First-principles data

Crystal, Case, Functional, Remark, Elastic constant C44 [GPa], Elastic constant C55 [GPa], Elastic constant C66 [GPa]
Ba-doped polar orthorhombic Hf0.5Zr0.5O2 (Pca2₁) with Ba on 3.12% of cation sites and charge-compensating vacancies on 1.56% of O sites, "film orientation (111), biaxial strain -2%, alloy model: one Zr16Hf15BaO63 SQS, domain state: single, tensor axes: 1 = long axis, 3 = P direction from the fluorite reference", r2SCAN+rVV10, not checked against measurements, 93, 97, 128
polar orthorhombic HfO2 (space group 29) with a cation-site Ce fraction of 6.25%, "film orientation (111), biaxial strain -2%, alloy model: one Hf30Ce2O64 SQS, domain state: single, tensor axes: 1 = long axis, 3 = P direction from the fluorite reference", PBEsol, not checked against measurements, 90, 94, 133
Sr-doped polar orthorhombic HfO2 (Pca2₁) with Sr on 3.12% of cation sites and charge-compensating vacancies on 1.56% of O sites, "film orientation (001), biaxial strain 0%, alloy model: one Hf31SrO63 SQS, domain state: single, tensor axes: 1 = long axis, 3 = P direction from the fluorite reference", r2SCAN, not checked against measurements, 93, 84, 122
polar orthorhombic (Pca21) ZrO2 with Sn on 3.12% of the cation sites, "stress-free, one quasi-random Zr31SnO64 cell, single domain, axis 1 the long one and 3 along the polarization as counted from fluorite", HSE06, not checked against measurements, 89, 77, 119
polar orthorhombic (Pca21) ZrO2 with uncompensated vacancies on 1.56% of the O sites, "(001) film at -2% biaxial strain, Zr32O63 cell, single domain, axis 1 the long one and 3 along the polarization as counted from fluorite", LDA, not checked against measurements, 89, 103, 148
polar orthorhombic (Pca21) HfO2 with Al on 6.25% of the cation sites and compensating vacancies on 1.56% of the O sites, "(111) film at -2% biaxial strain, one quasi-random Hf30Al2O63 cell, single domain, axis 1 the long one and 3 along the polarization as counted from fluorite", PBEsol, not checked against measurements; the polar phase is strongly distorted, 36, 54, 59
"polar orthorhombic (space group No. 29, Pca2_1) Hf0.5Zr0.5O2 containing V on 12.5% of cation sites and compensating cation-site vacancies on 3.12% of cation sites", "zero stress, single Zr14Hf13V4O64 SQS, single domain, axis 1 ∥ long axis, axis 3 ∥ P (fluorite reference)", r2SCAN, not checked against measurements; the polar phase is strongly distorted, 62, 21, 62
polar orthorhombic (Pca21) Hf0.5Zr0.5O2 with La on 6.25% of the cation sites and F on 3.12% of the anion sites, "zero stress, single Hf15Zr15La2O62F2 SQS, single domain, axis 1 ∥ long axis, axis 3 ∥ P (fluorite reference)", PBEsol, not checked against measurements, 80, 76, 112